Computed values

Task: estimate the DFT (r2SCAN) result for tetragonal CGe2Sn3 (I-4m2) (+2% axial strain in the [001] direction) (remark: without LO-TO splitting).
Answer: top optical phonon 453 cm-1

Task: estimate the DFT (r2SCAN) result for trigonal GeSiSn (P3m1) (remark: without LO-TO splitting).
Answer: top optical phonon 402 cm-1